Simulation summary

The initial uptake of tricarbonyl(trimethylenemethane)ruthenium after the inhibitor 1-hexyne (100 Pa; a layer with a one-molecule gap in each cell wherever it stays) on bare Ru(0001) surface relative to amorphous SiO$_{2}$ with 4.1 OH nm⁻² (precursor gas at 10 Pa) was studied in transition-state theory on r2SCAN+rVV10 (no better than guessing on published processes) (remark: this method missed its lab check on sticking probabilities; first steps on ideal surfaces, not a film's selectivity; one patch of a glass that a learned potential made; the limits are for a further step that takes 1 s or no time; the reference surface relaxed to a lower form; the slab has a lower form; this approach missed its lab check on selectivity; uptake on Ru(0001) is rough), where its log10 uptake-rate ratio, Ru(0001) over SiO$_{2}$, at 250 °C (lower bound) equals -16.7, its log10 uptake-rate ratio, Ru(0001) over SiO$_{2}$, at 350 °C (lower bound) equals -13.9, its upper estimate of log10 of the uptake rate on Ru(0001) relative to SiO$_{2}$ at 250 °C equals -15.2 and its upper estimate of log10 of the uptake rate on Ru(0001) relative to SiO$_{2}$ at 350 °C equals -10.6.